vdW-DF run on Cd2Zn5Te7 (#160) (remark: doubtful: it includes the strain energy of another functional's geometry) finished: energy of formation = -0.41 eV/atom
HSE run on Rb2TlInO4 (P2/m), +2% biaxial strain in the (010) plane, other dimensions held finished: calculated smallest direct gap = 2.465 eV